DFT results

Within MACE-MPA-0 (machine-learned potential), Pb₃S₂Se(11-20) (P-3m1, No. 164) (film 4.2 angstroms in thickness) is found to have a γ_surf of 0.16 J/m².